{"compound": "orthorhombic Sr2Pd", "space_group": "Pnma, #62", "system": "geometry optimized at the r²SCAN level, axis convention b < a < c", "method": "r²SCAN with spin–orbit coupling", "Sharvin conductance per unit area through the (001) plane [×10¹⁵ S/m²]": 0.186, "Sharvin conductance per unit area through the (100) plane [×10¹⁵ S/m²]": 0.169, "Sharvin conductance per unit area through the (010) plane [×10¹⁵ S/m²]": 0.153, "Sharvin conductance per unit area through the (110) plane [×10¹⁵ S/m²]": 0.163, "Sharvin conductance per unit area through the (101) plane [×10¹⁵ S/m²]": 0.179, "Sharvin conductance per unit area through the (011) plane [×10¹⁵ S/m²]": 0.166}